Calculations on CoPtAl2 (space group P4/mmm) with DFT-PBE yield a net spin moment of 0.19 μB per atom.
With DFT-r2SCAN, we obtain for manganese gold nickel oxide (Mn₄AuNi₃O₁₂) (space group Im3̄, no. 204) a net spin moment of 0.85 μB per atom.
With DFT-r2SCAN, we obtain for Fe2Co3Pt3 (space group P4mm) a net spin moment of 1.57 μB per atom.
With DFT-PBE, we obtain for intermetallic Ti₄Cu₅Ni (space group P4/mmm, no. 123) (in the Ti₄Co₅Ni lattice) (remark: doubtful) a net spin moment of 0.28 μB per atom.
Calculations on fcc cobalt metal with DFT-r2SCAN yield a net spin moment of 1.83 μB per atom. In the lab, it shows a saturation moment per atom of 1.7 μB (fcc, approximate value).
With HSEsol, we obtain for magnesium vanadium nitride (Mg₄VN₄) (space group P4̄3m, no. 215) a net spin moment of 0.11 μB per atom.
Calculations on a nanosheet of cobalt chromium chloride (CoCrCl₆) (+4% uniaxial strain along the shortest lattice vector) with PBEsol+U (remark: doubtful: the run may have ended in a false, metastable or unconverged electronic or spin state) yield a net spin moment of 0.62 μB per atom.
With DFT-r2SCAN, we obtain for cubic lanthanum cobaltate a net spin moment of 0.27 μB per atom. In experiments on LaCoO3 (phase not stated), the saturation moment per atom is 0.14 μB (film, 10 K, epitaxially strained on LSAT(111)).
With DFT-r2SCAN, we obtain for potassium chromium manganese fluoride (K₂CrMnF₁₀) (space group Pmc2₁, no. 26) a net spin moment of 0.36 μB per atom.
With PBE+U, we obtain for cadmium chromium aluminum oxide (CdCrAlO₄) (space group Imma, no. 74) a net spin moment of 0.43 μB per atom.
With PBE+U, we obtain for CdMnSi₂O₆ (space group C2/c, no. 15) a net spin moment of 0.50 μB per atom.
Calculations on rubidium sodium vanadium fluoride (Rb₂NaV₃F₁₂) (space group R3̄m, no. 166) with DFT-r2SCAN yield a net spin moment of 0.33 μB per atom.